- amorphous InGaZnO₄ (a-InGaZnO₄), Zn atom (bonded to 5 O; 3.82 Å from the defect) at interstitial H (charge -1; as H on metal; nearest metals In at 1.9 Å, In at 1.9 Å, Ga at 2.8 Å, Ga at 2.8 Å and Zn at 3.2 Å): LAK on r²SCAN geometries (remark: such values missed their lab check; a learned potential made the glass; usually not the lowest form at this charge; includes a lasting rearrangement of the glass) quadrupole coupling C_Q of ⁶⁷Zn 19.0 MHz